First-principles data

Crystal & Method & Remark & E$_{form}$ (ref. CH$_{4}$(g), H$_{2}$O(g), H$_{2}$(g)) [eV] \\
\hline
CH$_{2}$C(O)O/Ru(10$\bar{1}$5) adsorption system & RPBE//rev-vdW-DF2 & the same calculation in rev-vdW-DF2 missed its lab check & 2.43 \\